Task: estimate the ωB97M-V//ωB97X-D3(BJ) result for gaseous ReO2(NMe2) (name: (dimethylamido)dioxorhenium).
Answer: ground-state spin multiplicity 1

Q: What does r2SCAN+SOC + Boltzmann transport with a constant mean free path give for B2 RhGa (space group Pm-3m, no. 221) (r2SCAN-optimized geometry) (remark: not checked against measurements)?
A: The transverse orbital magnetoresistance Δρ/ρ (averaged over three axes, with field times mean free path at 100 T nm) is 0.46 %, the transverse orbital magnetoresistance Δρ/ρ (averaged over three axes, with field times mean free path at 1000 T nm) is 22 %, the longitudinal orbital magnetoresistance Δρ/ρ (averaged over three axes, with field times mean free path at 100 T nm) is 0.059 % and the longitudinal orbital magnetoresistance Δρ/ρ (averaged over three axes, with field times mean free path at 1000 T nm) is 1.3 %.

Task: estimate the PBEsol at r2SCAN's lattice result for the Si_Hf–O_i center in monoclinic HfO2 (charge state +1, 3-fold coordinated O site, C1 symmetry).
Answer: bond length O-O (at the defect) 1.364 Å and mean distance from Si to 2 O neighbours (for the defect's Si) 1.768 Å

Q: What does detailed balance with unit sticking on rev-vdW-DF2 give for Ru(C2H5)Cp(CO)2 adsorbed on Ru(10-15) (remark: this method missed its lab check on binding energies)?
A: The log10 of the desorption rate constant in s⁻¹ (200 °C) is -18.2, the log10 of the desorption rate constant in s⁻¹ (300 °C) is -11.6 and the log10 of the desorption rate constant in s⁻¹ (400 °C) is -7.0.

Task: estimate the PBE0-D3(BJ)/SMD//B3LYP-D4 result for the reaction of Si(CH3)3(NHSi(NH2)3) with H2O in water to form Si(CH3)3(NH2) and Si(OH)(NH2)3 (1 mol dm⁻³ in pure water, undissociated forms, no explicit solvent) (remark: checked against only a few measurements).
Answer: Gibbs energy of reaction at 25 °C -38.6 kJ/mol

Q: What does harmonic transition-state theory on RPBE//rev-vdW-DF2 give for the dissociation of adsorbed CH3C(C)O into adsorbed CH3CC and adsorbed O on the Ru/Si-terminated (110) surface of CsCl-type RuSi (remark: the barrier may be far too high, as the path may not begin at the reactant's lowest pose)?
A: The log10 of the forward rate constant in s⁻¹ (200 °C) is 4.0, the log10 of the forward rate constant in s⁻¹ (300 °C) is 5.7, the log10 of the forward rate constant in s⁻¹ (400 °C) is 6.8 and the log10 of the backward rate constant in s⁻¹ (300 °C, per site at unit coverages) is 6.0.

Task: estimate the PBE0-D3(BJ) result for the gas-phase reaction BH2(CF3) → BH + CHF3.
Answer: magnitude of the transition state's imaginary frequency 1156 cm-1, B-H distance in the transition state (breaking bond) 1.300 Å, B-C distance in the transition state (breaking bond) 2.254 Å and C-H distance in the transition state (forming bond) 1.408 Å

Q: What does PBEsol give for monoclinic (P21/c) ZrO2 with Sr on 3.12% of the cation sites and compensating vacancies on 1.56% of the O sites (clamped to the polar phase's (001) plane at -3% biaxial strain, in its own lowest orientation, one quasi-random Zr31SrO63 cell) (remark: not checked against measurements)?
A: The mean static permittivity (at fixed strain) is 19.6, the static permittivity normal to the film (at fixed strain, with its long axis along the film's normal and its twofold axis in the film's plane) is 16.8, the mean optical permittivity is 5.30, the lowest principal static permittivity (at fixed strain) is 16.6, the middle principal static permittivity (at fixed strain) is 20.5 and the highest principal static permittivity (at fixed strain) is 21.6.

Task: estimate the HSE06 result for an O vacancy holding two H in amorphous In-Ga oxide (In:Ga = 1:1) (averaged over sites, Fermi level at E_C, chemical potentials from ½O2 and ½H2) (remark: a learned potential made the glass; not checked against measurements).
Answer: formation energy (charge +2) 3.05 eV and formation energy (charge 0) 3.99 eV

Q: What does r2SCAN+rVV10 give for one HCl molecule in organosilicate glass (SiCOH) with CH3/Si = 1 (Si22C22O33H66 model) (saddle point at a single cell's diffusion bottleneck, whose center is 1.94 Å from the closest atom of the guest-free glass, closest contact d(H–O) = 1.60 Å) (remark: the glass is a bond-switching model; a lower path may be missing)?
A: The Bader charge of the molecule is -0.04 e, the bond length in the molecule is 1.317 Å, the largest displacement of an atom of the glass is 1.42 Å and the strain energy of the glass is 0.45 eV.

Q: What does scalar-relativistic r2SCAN give for an isolated pair of neutral Na and Y atoms (lowest electronic state found, spin-unrestricted)?
A: The expectation value of S² (1.1 Å apart) is 1.01, the expectation value of S² (1.2 Å apart) is 1.01, the expectation value of S² (1.3 Å apart) is 1.01, the expectation value of S² (1.4 Å apart) is 2.13, the expectation value of S² (1.5 Å apart) is 2.13 and the expectation value of S² (1.6 Å apart) is 2.04.

Q: What does transition-state theory on rev-vdW-DF2//r2SCAN+rVV10 give for the reaction [C2H5S]* + MoO2Cl2 → Cl* + [C2H5S]MoO2Cl at a full inhibitor layer of ethanethiol (bound by EtSH + OH* → C2H5S* + H2O; 4.5 per nm²) on amorphous Al2O3 with 7.2 OH per nm² (1.11 nm² cell, gas at 10 Pa) (remark: not checked against measurements; one patch of a glass that a learned potential made; the slab has a lower form; with estimated vibrations)?
A: The Arrhenius activation energy of the reaction from the adsorbed state (400 °C) is 0.54 eV, the log10 of the rate constant of the reaction from the adsorbed state in s⁻¹ (400 °C) is 9.1, the log10 of the reverse rate constant in s⁻¹ (400 °C) is 8.5 and the log10 of the reaction probability per collision (400 °C) is -4.2.

Task: estimate the PBEsol (partly with r2SCAN force constants) + T-matrix and Boltzmann transport result for Mo_Ga in GaN (charge state +3, free-carrier scattering neglected, directionally averaged) (remark: the same calculation in r2SCAN missed its lab check on dopants that give free carriers; the defect's scattering is probably a little low; from a small supercell, whose images affect the defect strongly).
Answer: threshold defect concentration (lowering the lattice thermal conductivity at 300 K by 10%) 5.7e+18 cm⁻³ and threshold defect concentration (lowering the lattice thermal conductivity at 300 K by 50%) 1.1e+20 cm⁻³

Q: What does CCSD(T)//ωB97X-D3(BJ) give for the gas-phase dissociative electron attachment e⁻ + SiEtF → SiEt⁻ + F (remark: not checked against measurements)?
A: The thermochemical threshold energy at 0 K is 5.40 eV.

Q: What does RPBE//rev-vdW-DF2 give for the reaction tmeda* → CH3N(CH2)CH2CH2N(CH3)CH3* + H* on Co/Si-terminated CoSi(100) (tmeda: tetramethylethylenediamine)?
A: The activation barrier from the adsorbed reactant is 0.87 eV and the energy of the transition state relative to the gas-phase reactant is 0.73 eV.

Q: What does r2SCAN ΔSCF on r2SCAN+rVV10 geometries give for a C atom (bonded to 3 H and C, and to Mo of the surface) of intact adsorbed acetylacetone (enol) on uncovered (110) face of molybdenum (surface coverage 0.89 nm⁻²) (remark: not checked against measurements)?
A: The core-level C 1s binding-energy shift (relative to C bonded to 3 H and C in gaseous Hacac, 1.49 Å from its heavy neighbour, after adding the adsorbate-free surface's work function) is -1.44 eV, the initial-state part of the C 1s shift (relative to C bonded to 3 H and C in gaseous Hacac, 1.49 Å from its heavy neighbour, after adding the adsorbate-free surface's work function) is 1.52 eV and the final-state (screening) part of the C 1s shift (relative to C bonded to 3 H and C in gaseous Hacac, 1.49 Å from its heavy neighbour, after adding the adsorbate-free surface's work function) is -2.96 eV.

Q: What does r2SCAN give for InGaZnO4 (R3m) with Sc on 25% of the Zn sites (3.1×10²¹ cm⁻³) (crystal with Ga and Zn in separate layers, periodic array of neutral dopants, at the undoped r2SCAN lattice, no spin-orbit coupling) (remark: the same calculation in HSE06 missed its lab check)?
A: The optical effective mass of the electrons is 0.659 m_e and the unscreened plasma energy is 2.53 eV.

Task: estimate the PBEsol ΔSCF on r2SCAN+rVV10 geometries result for an O atom (in O2; bonded to O, and to Cu of the surface) of reacted O3 (split into O2 (on Cu) and O (on Cu)) on uncovered (111) face of copper (surface coverage 1.14 nm⁻²) (remark: not checked against measurements; other products may be lower).
Answer: core-level O 1s binding-energy shift (relative to O bonded to O in gaseous O3, after adding the adsorbate-free surface's work function) -6.70 eV

Q: What does PBEsol give for wurtzite-type BeO with zinc substituted on 16.7% of the cation sites (no applied stress, one SQS realization with cell contents Be40Zn8O48) (remark: not checked against measurements)?
A: The electromechanical coupling kt² is 0.9 %.

Task: estimate the ωB97X-D3(BJ) result for the gas-phase abstraction Ru(chd)(CO)3 + OH → Ru(cyclo[CH2CHCHCHCHCH])(CO)3 + H2O (chd: 1,3-cyclohexadiene).
Answer: Hirshfeld charge on the Ru in the first product 0.27 e, O-H distance (new bond in the second product) 0.96 Å, O-H Mayer bond order (new bond in the second product) 1.00 and Hirshfeld charge on the O in the second product -0.33 e

Task: estimate the r2SCAN on r2SCAN+rVV10 geometries result for tetragonal PbTiO3 with Sc replacing Ti at a head-to-tail 90° (101) domain wall (charge: -1, defect position (nonpolar parent cell): (0.5, 0.5, 0.5), domain-wall area per defect: 89 Å²) (remark: not checked against measurements; the periodic cell distorts the wall's potential step; uncorrected for its images' field, which can attract the wall).
Answer: binding energy to the wall (positive if they attract) 0.136 eV and size of its energy difference between the two domains 0.000 eV

Q: What does r2SCAN give for an In atom (bonded to 5 O at 2.06 to 2.23 Å) in amorphous InGaZnO4 (cooled at 3 K/ps) (defect-free, quenched sample 2) (remark: such values missed their lab check, which had only other elements; a learned potential made the glass; the sign means little, as η is near 1)?
A: The quadrupole coupling C_Q of ¹¹⁵In is 237 MHz and the field-gradient asymmetry η is 0.92.

Task: estimate the r2SCAN with HSE06 band edges result for I_C in 3C-SiC (space group F-43m, no. 216) (under the most favourable growth conditions for the dopant, Δμ_I = -1.06 eV and Δμ_C = -0.59 eV relative to the elemental phases) (remark: not converged with the cell's size; not checked against measurements).
Answer: formation energy with Fermi level at valence band top (charge +1) 8.08 eV

Task: estimate the r2SCAN-D4//ωB97X-D3(BJ) result for the gas-phase dissociative ionization e⁻ + ClNO → NCl⁺ + O + 2 e⁻ (remark: not checked against measurements).
Answer: thermochemical threshold energy at 0 K 16.38 eV